* beta-Si3N4 in P63/m, Mn on Si's site, charge -1, spin 2, about Cs symmetry: hybrid DFT (HSE06) net spin on all the Mn atoms 3.66 electrons, net spin on all the N atoms 0.24 electrons, net spin on all the Si atoms 0.11 electrons